Computed values

- V6Ga2C (I4/mmm), neutral Ga vacancy, 36-atom cell: r²SCAN mean outward shift of the defect site's first shell of neighbours -0.025 Å, largest shift of a host atom 0.091 Å
- KMg4Bi3 (P4/mmm), neutral Bi vacancy (4-fold site), 32-atom cell: r²SCAN mean outward shift of the defect site's first shell of neighbours -0.145 Å, largest shift of a host atom 0.146 Å
- YSc3Cu4 (P4/mmm), neutral Sc vacancy (site 2 of 3), 32-atom cell: r²SCAN mean outward shift of the defect site's first shell of neighbours 0.028 Å, largest shift of a host atom 0.232 Å
- CsO$_{4}$Br (I4$_{1}$/amd, tetragonal), neutral Br vacancy, 24-site supercell: HSE06 mean outward shift of the defect site's first shell of neighbours -0.472 Å, largest shift of a host atom 0.899 Å
- La2IrRh3Ga4 (P-4m2), neutral Rh vacancy (site 3 of 3), 30-atom cell: r²SCAN mean outward shift of the defect site's first shell of neighbours -0.272 Å, largest shift of a host atom 0.284 Å
- Mg$_{3}$ScPt$_{12}$ (P4/mmm, tetragonal), neutral Pt vacancy (site 3 of 5), 32-site supercell: r²SCAN mean outward shift of the defect site's first shell of neighbours -0.023 Å, largest shift of a host atom 0.042 Å
- Au3CuSn4 (P-3m1), neutral Au vacancy (site 4 of 4), 48-atom cell: r²SCAN mean outward shift of the defect site's first shell of neighbours -0.121 Å, largest shift of a host atom 0.140 Å
- TiHf2NbC4 (P2/m), neutral Hf vacancy (site 2 of 2), 32-atom cell: r²SCAN mean outward shift of the defect site's first shell of neighbours 0.080 Å, largest shift of a host atom 0.089 Å
- Zr$_{2}$Ti$_{2}$NbN$_{5}$ (R3m, rhombohedral), neutral Nb-on-Zr antisite defect (site 1 of 2), 40-site supercell: r²SCAN mean outward shift of the defect site's first shell of neighbours 0.005 Å
- Ba$_{5}$RhAu$_{2}$ (Pbam, orthorhombic), neutral Rh vacancy, 32-site supercell: r²SCAN mean outward shift of the defect site's first shell of neighbours 0.116 Å, largest shift of a host atom 0.134 Å
- ScIrAu$_{2}$ (P4/mmm, tetragonal), neutral Au-on-Ir antisite defect, 32-site supercell: r²SCAN mean outward shift of the defect site's first shell of neighbours 0.045 Å, largest shift of a host atom 0.094 Å
- AgCu$_{8}$In$_{3}$ (P3m1, trigonal), neutral Cu vacancy (site 2 of 4), 36-site supercell: r²SCAN mean outward shift of the defect site's first shell of neighbours -0.059 Å, largest shift of a host atom 0.071 Å
- Sc$_{4}$Zn$_{3}$Si (R$\bar{3}$m, rhombohedral), neutral Zn vacancy (next to 8 Sc and 6 Zn), 32-site supercell: r²SCAN mean outward shift of the defect site's first shell of neighbours -0.039 Å, largest shift of a host atom 0.088 Å
- In2HfSe3 (P21/m), neutral Hf vacancy, 48-atom cell: rVV10 mean outward shift of the defect site's first shell of neighbours 0.267 Å, largest shift of a host atom 1.116 Å
- C14 MgIr$_{2}$, neutral Ir vacancy (12-fold site), 36-site supercell: r²SCAN mean outward shift of the defect site's first shell of neighbours -0.034 Å, largest shift of a host atom 0.145 Å
- ordered Mg$_{0.5}$Hg$_{0.25}$Zn$_{0.25}$S (P3m1, trigonal), neutral S vacancy (next to 1 Hg and 3 Zn), 32-site supercell: r²SCAN mean outward shift of the defect site's first shell of neighbours -0.154 Å, largest shift of a host atom 1.644 Å
- Mg$_{4}$RhNi (P4/mmm, tetragonal), neutral Rh vacancy, 24-site supercell: r²SCAN mean outward shift of the defect site's first shell of neighbours -0.006 Å, largest shift of a host atom 0.043 Å
- V$_{5}$O$_{12}$ (P1, triclinic), neutral vanadium vacancy (site 4 of 5), 34-site supercell: HSE06 (remark: doubtful: the cell, or its vacuum, may be too small for this result) mean outward shift of the defect site's first shell of neighbours 0.344 Å, largest shift of a host atom 0.968 Å
- MgSc$_{2}$Hf (P4/mmm, tetragonal), neutral Mg-on-Sc antisite defect, 48-site supercell: r²SCAN mean outward shift of the defect site's first shell of neighbours 0.013 Å, largest shift of a host atom 0.071 Å
- RbMgSb (P4/nmm, tetragonal), neutral Sb vacancy, 48-site supercell: r²SCAN mean outward shift of the defect site's first shell of neighbours -0.080 Å, largest shift of a host atom 0.083 Å
- Sn$_{3}$Si$_{4}$C$_{3}$ (Cm, monoclinic), neutral Sn vacancy (site 1 of 3), 30-site supercell: r²SCAN (remark: doubtful: a label or description may not fit the structure that was computed) mean outward shift of the defect site's first shell of neighbours -0.053 Å
- Hf3TaSe8 (P-3m1), neutral Se vacancy (site 3 of 4), 36-atom cell: r2SCAN+D3(BJ) mean outward shift of the defect site's first shell of neighbours 0.294 Å, largest shift of a host atom 0.316 Å
- In$_{6}$GaP$_{6}$Sb (Cm, monoclinic), neutral Ga-on-In antisite defect (site 1 of 6), 42-site supercell: r²SCAN mean outward shift of the defect site's first shell of neighbours -0.144 Å, largest shift of a host atom 0.159 Å
- Zr$_{3}$Pd$_{4}$Sb$_{4}$ (I$\bar{4}$2m, tetragonal), neutral Zr vacancy (site 1 of 2), 33-site supercell: r²SCAN mean outward shift of the defect site's first shell of neighbours -0.049 Å, largest shift of a host atom 0.099 Å